## AlGeO3 (P-31m), at 10 GPa
DFT-r2SCAN results
remark: doubtful: two programs disagree under PBEsol
smallest first-neighbour distance of germanium: 1.766 angstrom
maximum distance from Ge to its first-shell neighbors: 1.766 angstrom

## AuGeAs2 (C2/m)
DFT-PBEsol results
smallest first-neighbour distance of germanium: 2.722 angstrom
maximum distance from Ge to its first-shell neighbors: 2.768 angstrom

## CdGeAsSb (Cc)
DFT-PBEsol results
smallest first-neighbour distance of germanium: 2.460 angstrom
maximum distance from Ge to its first-shell neighbors: 2.648 angstrom

## Sn5GeSi4C2 (Cm)
DFT-r2SCAN results
smallest first-neighbour distance of germanium: 2.139 angstrom
maximum distance from Ge to its first-shell neighbors: 2.148 angstrom

## gallium germanium telluride (C2/m)
r2SCAN+rVV10 results
smallest first-neighbour distance of germanium: 2.425 angstrom
maximum distance from Ge to its first-shell neighbors: 2.471 angstrom

## Zr4V3CrGe4 (C2/m)
DFT-r2SCAN results
smallest first-neighbour distance of germanium: 2.593 angstrom
maximum distance from Ge to its first-shell neighbors: 2.860 angstrom

## ordered GeS0.5Te0.5 (Cm)
DFT-PBEsol results
smallest first-neighbour distance of germanium: 2.491 angstrom
maximum distance from Ge to its first-shell neighbors: 3.124 angstrom

## Sn2Ge2Se3Te (Pm)
r2SCAN+rVV10 results
smallest first-neighbour distance of germanium: 2.557 angstrom
maximum distance from Ge to its first-shell neighbors: 2.791 angstrom